[DFT-HSE06] stack of Si3N4 on the polar faces of GaN, interface 1, the Ga face, (0001), of GaN against Si3N4 (remark: one small model of the interface; this method missed its lab check): valence band offset (VBM of GaN less that of amorphous Si3N4) = -0.53 eV, conduction band offset (CBM of amorphous Si3N4 less that of GaN) = 1.76 eV
[TASK] amorphous Al2O3 on amorphous Si3N4, interface 2 (remark: one small model of the interface; the same calculation in HSE06 missed its lab check): valence band offset (VBM of amorphous Si3N4 less that of amorphous Al2O3) = 2.10 eV, conduction band offset (CBM of amorphous Al2O3 less that of amorphous Si3N4) = -0.49 eV